Calculated properties

Calculations on the (001) surface of Hf6MnZn5 (Immm) (6.8 Å film) with PBEsol yield a surface energy γ of 1.89 J/m².

Calculations on tetragonal NbPd5Zn (No. 123) with r2SCAN+SOC yield a DOS near E_F (about ±0.4 eV) of 0.236 states/eV per atom.

With r2SCAN-L, we obtain for triclinic In2S2SeSi (No. 2) a calculated E_gap of 1.42 eV.

Calculations on the (110) surface of Nb5Mn (P4/mmm) (9.0 Å film) with r2SCAN yield a surface energy γ of 2.32 J/m².

Calculations on an In atom occupying a Zn lattice site (9-fold site) in hexagonal Pt2Sn2Zn3 (No. 194) (1 in every 18 substituted) with HSE06 (remark: doubtful: it includes the strain energy of another functional's geometry) yield a substitution energy of 0.43 eV.

With r2SCAN, we obtain for Mn2Fe2Co3Ni9 (Pmm2) a DOS near E_F (about ±0.4 eV) of 0.559 states/eV per atom, a spin polarization near E_F of -43.56 % and a maximum local spin moment of 3.551 μ_B.

With rev-vdW-DF2, we obtain for monoclinic HfS3SeSn (No. 6) a volume per atom of 23.6 Å3/atom.

With PET-MAD-S 1.6 (machine-learned potential), we obtain for As substituting for Si in Ca2Pd3Si (R-3m) (1 in 4) a substitution energy of -0.27 eV.